Simulation summary

According to linear response in r2SCAN, Ca₃AgAl₃Ge₂ in P6̄2m has an electron-phonon coupling constant λ of 0.18.

At the GGA-PBEsol level, the (101̄2) facet of Cr₂AlC MAX phase (no spin) shows a surface formation energy of 2.62 J m-2.

At the r2SCAN+rVV10 level, Ca2TeS in R3m shows a r2SCAN Boltzmann-transport lattice thermal conductivity κ_l along the best-conducting direction at 300 K of 3.69 W/m-K.

According to r²SCAN, the (023) facet of Y₄ZnS₂ in Cmcm has a workfunction of 3.17 eV.

At the HSE level, pyrochlore Lu2V2O7 in Fd-3m shows an atomic volume of 11.0 Å3/atom.

According to fully quasi-harmonic phonons in HSE06 (with r2SCAN's k-mesh correction), Ca₃GaAs₃ in Pnma has a directionally averaged coefficient of linear thermal expansion at 300 K from HSE06 within the full quasiharmonic approximation of 15.9 ppm/°C.

According to HSE06, of the electrons alone, at long wavelengths, orthorhombic CaTiO₃ in Pnma has an index of refraction (n) of 2.244 and a refractive index anisotropy (Δn) of 0.008. In the lab, it shows a refractive index of 2.34 (perovskite, at 589 nm) and a size of the birefringence of 0.017 (perovskite, at 589 nm).

At the r²SCAN level, Ti₅O in C2/c shows a formation enthalpy of -1.02 eV/atom.

At the Boltzmann equation in r2SCAN, with Lu's mass set to 65.4 level, LuZnAsO in P4/nmm (temperature: 300, mass of: Lu, mass: 65.4) shows a relative coherence contribution to the lattice thermal conductivity at 300 K (BTE, r2SCAN, one element's mass changed) of 4.31 %, a 4-phonon to total scattering rate ratio τ_4ph⁻¹/τ_tot⁻¹ for heat-carrying modes with one element's mass rescaled (phonon BTE, r2SCAN, 300 K) of 10.3 %, a Λ_50 at 300 K (phonon BTE, r2SCAN, mass of one element changed) of 10.5 nm, an a-axis lattice thermal conductivity κ_lat at 300 K with mass substitution on one element (r2SCAN, phonon BTE) of 5.67 W/m-K, a phonon thermal conductivity along the b axis at T = 300 K from r²SCAN Boltzmann transport calculations with the mass of one atomic species modified of 5.67 W/m-K and a phonon thermal conductivity in the c direction at 300 K from the BTE with r2SCAN force constants and one element assigned a different mass of 2.76 W/m-K.

At the PBEsol+DMFT at 600 K with no U on the anions, paramagnetic, at long wavelengths level, FeO in Immm shows a n(ω→0) from DMFT of 2.07. When FeO (Fm-3m) is measured, the refractive index is 2.32 (at 589 nm, approximate value).

According to r²SCAN, SmCuIn₂ in Cmcm has a formation enthalpy of -0.46 eV/atom.

According to r²SCAN, BaLa2PdO5 in P4/mbm has a formation enthalpy of -2.90 eV/atom.

According to r2SCAN+U, the (213̄0) facet of HfVBr₆ in P3̄1m has a surface formation energy of 0.03 J m-2.

According to r2SCANh, Sr2NH in R-3m has an atomic volume of 19.8 Å3/atom.

According to TASK, BeSnAsP in Cc has a calculated difference between the minimum direct gap and the fundamental gap with the TASK functional of 0.23 eV.

According to HSE, AgCuCdSiTe₄ in I4̄ has a calculated direct band gap of 1.16 eV.

At the G0W0 from r2SCAN level, CaHf(AsO₄)₂ in C2/m shows a calculated E_g^dir (G0W0, no excitonic effects) of 6.73 eV.

At the r2SCAN+rVV10 level, K₅Bi₂Sb₂ in C2/m shows a theoretical density of 3.94 g cm⁻³, an energy above the convex hull of competing phases of 4 meV/atom, an atomization energy per atom of 2.22 eV/atom and a total density of states (TDOS) at E_F of 0.22 per eV per atom.

At the r2SCAN with the coupling to phonons level, LaCoSi₃ in I4mm shows an electronic heat capacity coefficient γ_el (r2SCAN functional) of 6.13 mJ/(mol K²).

At the r2SCAN+rVV10 level, DyPt₂Ge₂ in I4/mmm (remark: 4f levels left out) shows a calculated band gap of 0.00 eV.

At the r2SCAN+rVV10 level, HgIn₄P₄S in R3m shows a calculated band gap of 0.77 eV.

At the derived from AMSET without the carriers' screening of phonons (r2SCAN's bands fitted to HSE06's, with spin-orbit coupling), and from the phonons' Boltzmann equation (r2SCAN) level, Bi₆MoO₁₂ in R3̄ shows a peak n-type ZT at 900 K with the lattice thermal conductivity scaled from 300 K of 0.3377.

At the r²SCAN level, Ba(BF₄)₂ in C2/m shows a bulk modulus K of 43 GPa.

According to r²SCAN, Ho₂Ta₂C₃ in C2/m has an atomic volume of 15.3 Å3/atom.